DFT results

tetragonal NiIrSi4 (space group P4/mmm, No. 123) by PBEsol → C33 241.3 GPa, C44 81.84 GPa, ν_H 0.365, polycrystalline longitudinal sound velocity 5.961 km s⁻¹, polycrystalline shear wave velocity 2.752 km s⁻¹, Debye temperature Θ_D from the average sound velocity 382.1 K
hexagonal Zn3Cu2Y (space group P6/mmm, No. 191) by PBEsol → C33 204.1 GPa, C44 54.67 GPa, intraband plasma frequency ω_p (isotropic average) 5.621 eV, unscreened plasma energy in the basal plane 5.283 eV, c-axis unscreened plasma energy 6.243 eV, (ρλ)_avg over directions 10.41 10⁻¹⁶ Ω m²
tetragonal Al6IrLa (space group P4/mmm, No. 123) by r²SCAN → C33 165.7 GPa, C44 58.60 GPa, ν_H 0.254, polycrystalline longitudinal sound velocity 5.734 km s⁻¹, polycrystalline shear wave velocity 3.293 km s⁻¹, Debye temperature Θ_D from the average sound velocity 405.5 K
tetragonal AlInTi2C (space group P4/mmm, No. 123) by PBEsol → C33 254.8 GPa, C44 92.60 GPa, intraband plasma frequency ω_p (isotropic average) 3.727 eV, unscreened plasma energy in the basal plane 3.755 eV, c-axis unscreened plasma energy 3.670 eV, (ρλ)_avg over directions 12.51 10⁻¹⁶ Ω m²